When Ag2Ba2SeTeF2 [P4mm, tetragonal] is calculated with DFT (PBEsol), the B_0 is 52 GPa.
We ran DFT (PBEsol) on K2CsOBr [P4/mmm] and found that its B_0 is 20 GPa.
We ran PET-OMAD-S (machine-learned potential) on SnSi3 [Fmm2] and found that its B_0 is 66 GPa.
We ran PET-OMat-S (machine-learned potential) on AlInCu2Se4 [I-42m, tetragonal] and found that its B_0 is 59 GPa.
When Sn3As2S6 [P-3, trigonal] is calculated with r2SCAN meta-GGA, the B_0 is 33 GPa.
When IrGe2 [Fm-3m, cubic] is calculated with MACE-MPA-0 (machine-learned potential), the B_0 is 150 GPa.
We ran HSE06 hybrid DFT on Co2TaAs2 [P-3m1, trigonal] and found that its B_0 is 201 GPa.
When CaSnTeO6 [P312] is calculated with PET-MAD-S 1.6 (machine-learned potential), the B_0 is 105 GPa.
We ran DFT (PBEsol) on CdAt3 [C2, monoclinic] and found that its B_0 is 7 GPa.
We ran MACE-MPA-0 (machine-learned potential) on Tl2BaAs2 [R-3m, rhombohedral] and found that its B_0 is 28 GPa.
When AgPd6Pt [Fm-3m, cubic] is calculated with DFT (PBEsol), the B_0 is 204 GPa.
When GaAuS2 [R-3m, rhombohedral] is calculated with r2SCAN meta-GGA, the B_0 is 83 GPa.
We ran MACE-MPA-0 (machine-learned potential) on Ga4AlN4As [I-4m2] (remark: doubtful: it relaxed to a cell whose proportions differ from the given one's by over 8%) and found that its B_0 is 104 GPa.
When AgInTe2 (silver indium telluride) [R3m, rhombohedral] is calculated with PET-MAD-S 1.6 (machine-learned potential), the B_0 is 37 GPa. In the lab, AgInTe2 (chalcopyrite, I-42d) shows a bulk modulus of 29.6 GPa.
We ran DFT (PBEsol) on Cu2BaSiSe2Te2 [C2, monoclinic] and found that its B_0 is 34 GPa.
When ZnCs4Sb2 [R-3m, rhombohedral] is calculated with PBEsol+SOC, the B_0 is 11 GPa.
When PtAu2Zn [P4/mmm] is calculated with MACE-MPA-0 (machine-learned potential), the B_0 is 154 GPa.
We ran MACE-MPA-0 (machine-learned potential) on Bi2Li3Cs3 [R-3m, rhombohedral] and found that its B_0 is 11 GPa.
We ran PET-OMAD-S (machine-learned potential) on AlZn2Ta [P4/mmm, tetragonal] and found that its B_0 is 139 GPa.
We ran vdW-DF-cx on IrLaH6 [R-3m, rhombohedral] and found that its B_0 is 77 GPa.
When Al4AuRu3 [Pmmm, orthorhombic] is calculated with DFT (PBEsol), the B_0 is 202 GPa.
We ran DFT (PBEsol) on InBN2 [P-4m2, tetragonal] and found that its B_0 is 220 GPa.
We ran DFT (PBEsol) on Sn2Ge3 [Imma, orthorhombic] and found that its B_0 is 54 GPa.
When MgScAu2 [P4/mmm] is calculated with SOGGA, the B_0 is 100 GPa.